DFT results

With LAK on r²SCAN geometries, we obtain for an O atom (bonded to 3 Ga; 1.94 Å from the defect) at interstitial H (charge +1; as a hydroxyl; nearest metals Ga at 2.3 Å, Ga at 2.4 Å, Ga at 2.7 Å, Ga at 2.7 Å and Ga at 3.0 Å) in amorphous form of Ga2O3 (remark: such values missed their lab check; a learned potential made the glass) an electric quadrupole coupling constant C_Q of the O-17 nucleus of 4.72 MHz.

With r²SCAN, we obtain for an O atom (bonded to 1 In and 2 Ga; 2.85 Å from the defect) at interstitial H (charge -1; as H on metal; nearest metals Ga at 1.5 Å, Ga at 2.8 Å, Ga at 3.0 Å, Ga at 3.3 Å and In at 3.4 Å) in amorphous InGaO_x (In/Ga = 1/2) (remark: such values missed their lab check; a learned potential made the glass; usually not the lowest form at this charge) an electric quadrupole coupling constant C_Q of the O-17 nucleus of 4.94 MHz and a quadrupole asymmetry parameter η of 0.35.

With r²SCAN, we obtain for an O atom (bonded to 1 Ga and 2 Zn at 1.84 to 1.99 Å) in amorphous In-Ga-Zn-O (In:Ga:Zn = 2:1:2) (defect-free, quenched sample 6) (remark: such values missed their lab check; a learned potential made the glass) an electric quadrupole coupling constant C_Q of the O-17 nucleus of 3.74 MHz and a quadrupole asymmetry parameter η of 0.44.

Calculations on an O atom (bonded to 1 In and 3 Zn at 1.90 to 2.08 Å) in amorphous In-Zn oxide (In:Zn = 1:5) (defect-free, quenched sample 6) with r²SCAN (remark: such values missed their lab check; a learned potential made the glass) yield an electric quadrupole coupling constant C_Q of the O-17 nucleus of -2.64 MHz and a quadrupole asymmetry parameter η of 0.61.

Calculations on an O atom (bonded to 4 In; to 3 In without the defect; 3.18 Å from the defect) at an O vacancy (charge 0; the missing O was bonded to 4 In; nearest metals In at 1.9 Å, In at 2.2 Å, In at 2.3 Å, In at 2.7 Å and In at 3.9 Å) in amorphous In-Ga-Zn-O (In:Ga:Zn = 4:1:1) with r²SCAN (remark: such values missed their lab check; a learned potential made the glass) yield an electric quadrupole coupling constant C_Q of the O-17 nucleus of 3.02 MHz and a quadrupole asymmetry parameter η of 0.54.

Calculations on an O atom (bonded to 2 Ga and 1 Zn; 3.18 Å from the defect) at an O vacancy (charge +2; the missing O was bonded to 2 Ga and 1 Zn; nearest metals Ga at 2.3 Å, Zn at 2.3 Å, Ga at 2.4 Å, Ga at 3.1 Å and Ga at 3.4 Å) in amorphous GaZnO_x (Ga/Zn = 2/1) with HSE06 on r²SCAN geometries (remark: such values missed their lab check; a learned potential made the glass) yield an electric quadrupole coupling constant C_Q of the O-17 nucleus of 5.45 MHz.

Calculations on an O atom (bonded to 1 In and 3 Zn; to 2 In and 2 Zn without the defect; 2.68 Å from the defect) at an O vacancy (charge +2; the missing O was bonded to 4 Zn; nearest metals Zn at 1.5 Å, Zn at 1.9 Å, Zn at 2.8 Å, Zn at 2.9 Å and Zn at 3.0 Å) in amorphous In-Zn oxide (In:Zn = 1:3) with r²SCAN (remark: such values missed their lab check; a learned potential made the glass; includes a lasting rearrangement of the glass) yield an electric quadrupole coupling constant C_Q of the O-17 nucleus of -3.00 MHz and a quadrupole asymmetry parameter η of 0.44.

With LAK on r²SCAN geometries, we obtain for an O atom (bonded to 3 In and 1 Zn; 2.69 Å from the defect) at interstitial H (charge -1; as H on metal; nearest metals Zn at 1.6 Å, Zn at 2.4 Å, In at 2.7 Å, In at 3.3 Å and In at 3.4 Å) in amorphous InZnO_x (In/Zn = 2/1) (remark: such values missed their lab check; a learned potential made the glass; usually not the lowest form at this charge) an electric quadrupole coupling constant C_Q of the O-17 nucleus of -1.58 MHz.